DFT results

Crystal & Symmetry & Case & Method & Remark & Result \\
\hline
2H-AgAlO$_{2}$ & - & W$_{\mathrm{Al}}$, 1 in 8 & DFT (PBEsol) & doubtful: the moment doesn't fit the electron count, so bands are partly filled on this k-mesh & net spin magnetisation per cell 2.562 μB; maximum local spin moment 1.127 μB \\
monoclinic ZrS$_{2}$I$_{2}$ & C2/m, monoclinic & V$_{\mathrm{Zr}}^{0}$, 30-atom cell & HLE16 & - & net spin magnetisation per cell 2 μB; maximum local spin moment 0.360 μB \\
Si2CN4 & Pc & Ge substituting for N (3-fold site), 1 in 16 & DFT (PBEsol) & - & net spin magnetisation per cell 1 μB; maximum local spin moment 0.196 μB \\
tetragonal strontium copper oxide (SrCu$_{2}$O$_{2}$) & I4$_{1}$/amd, tetragonal & Te$_{\mathrm{Cu}}$, 1 in 12 & DFT (PBEsol) & doubtful & net spin magnetisation per cell 0.150 μB; maximum local spin moment 0.022 μB \\
mazorite (Ba$_{3}$P$_{2}$O$_{8}$) & - & Si$_{\mathrm{P}}$, 1 in 8 & DFT (PBEsol) & - & net spin magnetisation per cell 0.986 μB; maximum local spin moment 0.240 μB \\
monoclinic potassium sodium indium arsenide (K$_{2}$NaInAs$_{2}$) & C2/c, monoclinic & K$_{\mathrm{In}}^{0}$, 24-atom cell & HSEsol & doubtful & net spin magnetisation per cell 2 μB \\
tetragonal SnGeSi$_{2}$O$_{8}$ & P$\bar{4}$, tetragonal & H$_{\mathrm{O}}$ (next to 1 Si), 1 in 16 & TASK & - & net spin magnetisation per cell 1 μB; maximum local spin moment 0.397 μB \\
rhombohedral GeI$_{2}$ & R$\bar{3}$m, rhombohedral & Te$_{\mathrm{I}}$ (site 2 of 3), 4.17% Te & r2SCAN+rVV10 & doubtful: the moment doesn't fit the electron count, so bands are partly filled on this k-mesh & net spin magnetisation per cell 0.779 μB; maximum local spin moment 0.157 μB \\
monoclinic hafnium chromium nitride (Hf$_{5}$CrN$_{6}$) & P2/m, monoclinic & N$_{\mathrm{i}}^{0}$, 24-atom cell & HISS & - & net spin magnetisation per cell 5.184 μB \\
rhombohedral sodium scandium indium chloride (NaScIn$_{2}$Cl$_{6}$) & R3, rhombohedral & Hg$_{\mathrm{In}}$ (site 2 of 2), 1 in 8 & r2SCAN+rVV10 & - & net spin magnetisation per cell 1 μB; maximum local spin moment 0.461 μB \\
tetragonal rubidium silver carbide (RbAgC$_{2}$) & P4/mmm, tetragonal & As$_{\mathrm{C}}$, 1 in 16 & PBEsol+SOC & - & net spin magnetisation per cell 0.999 μB; maximum local spin moment 0.280 μB; largest orbital moment magnitude on any atom 0.016 μB \\
tetragonal CrPd$_{9}$Cu$_{2}$ intermetallic & P4/mmm, tetragonal & Pd$_{\mathrm{Cr}}^{0}$, 48-atom cell & BEEF-vdW & not the ground state; doubtful & net spin magnetisation per cell 8.65 μB \\